Computed values

At the r2SCAN+rVV10 level, monoclinic Ba₃La₂UAs₆ [C2/m] shows a computed band gap of 0.64 eV.
At the r2SCAN+rVV10 level, monoclinic C₃H₁₀NO₃P [P2₁] shows an electron effective mass of 1.20 m0.